B in bcc W (at the Σ3 (110) twist GB), interstitial, 4.69 solute atoms/nm² / PBEsol + Landauer transport (remark: the same calculation in r2SCAN missed its lab check on pure metals' clean boundaries; the functionals differ widely on the added resistance; may not be converged) / RA_doped − RA_clean 0.22 fΩ m² / resistance-area product 1.57 fΩ m² / mean reflection coefficient for electrons 58.2 % / Landauer conductance divided by cross-sectional area 0.3707 ×10¹⁵ S/m²
Ag at the symmetric Σ5 (310)[001] tilt GB in Mo (bcc), substitutional at Mo site, 1.27 solute atoms/nm² / r²SCAN + Landauer transport (remark: this method missed its lab check on pure metals' clean boundaries; may not be converged) / RA_doped − RA_clean 0.19 fΩ m² / resistance-area product 0.858 fΩ m² / mean reflection coefficient for electrons 51.3 % / Landauer conductance divided by cross-sectional area 0.5978 ×10¹⁵ S/m²
Ru at the Σ13 (510)[001] symmetric tilt grain boundary in fcc Cu, substituting for Cu, 3.07 solute atoms per nm² / LDA + Landauer transport (remark: the same calculation in r2SCAN missed its lab check on pure metals' clean boundaries; what a magnetic solute adds depends strongly on the functional; the functionals differ on the solute's moment; may not be converged; its magnetic state is unsure) / RA_doped − RA_clean 0.327 fΩ m² / resistance-area product 0.436 fΩ m² / mean reflection coefficient for electrons 33.1 % / Landauer conductance divided by cross-sectional area 0.7587 ×10¹⁵ S/m²